Calculations on one impact of a neutral 50 eV Ar atom on adsorbate-free MgO(100) (incident along the normal, aimed at a point 0.1 Å from the middle of the widest gap between the top atoms, on a line that passes 1.40 Å from O at the top and 1.45 Å from Mg at the top, slab at 0 K) with PBEsol molecular dynamics (remark: not checked against measurements; one trajectory, not a mean) yield a relaxed depth of the Ar that stays below the host's highest atom, negative above it of 3.0 angstrom, a distance from the Ar that stays to the nearest Mg atom (after relaxing) of 2.23 Å, a number of the slab's bonds left broken between the atoms that remain, after relaxing of 4 and a post-relaxation number of new bonds between the remaining slab atoms of 0.00.